First-principles data

[r2SCAN] tetragonal Pd4B (I41/amd): unscreened intraband plasma energy = 5.11 eV, lowest principal unscreened plasma frequency = 5.04 eV, plasmonic figure of merit −ε′/ε″ at 633 nm = 0.42, fraction of incident sunlight absorbed by an opaque specimen = 36 %, fraction of daylight transmitted by a 10-nm-thick film = 26 %, width of the hyperbolic region = 0.00 eV
[r2SCAN] Nb6MnGa2 (P-62m): unscreened intraband plasma energy = 3.62 eV, lowest principal unscreened plasma frequency = 2.35 eV, lowest plasmon energy = 19.81 eV, fraction of incident sunlight absorbed by an opaque specimen = 40 %, fraction of daylight transmitted by a 10-nm-thick film = 19 %, width of the hyperbolic region = 0.00 eV
[r2SCAN] hexagonal Sc3PtAl3Si2 (P-62m): unscreened intraband plasma energy = 3.26 eV, lowest principal unscreened plasma frequency = 2.75 eV, lowest plasmon energy = 16.17 eV, fraction of incident sunlight absorbed by an opaque specimen = 49 %, fraction of daylight transmitted by a 10-nm-thick film = 19 %, width of the hyperbolic region = 0.00 eV
[r2SCAN] tetragonal V4Mn3Rh (P4/mmm): unscreened intraband plasma energy = 4.27 eV, lowest principal unscreened plasma frequency = 4.14 eV, lowest plasmon energy = 12.10 eV, plasmonic figure of merit −ε′/ε″ at 633 nm = 0.04, fraction of incident sunlight absorbed by an opaque specimen = 41 %, fraction of daylight transmitted by a 10-nm-thick film = 22 %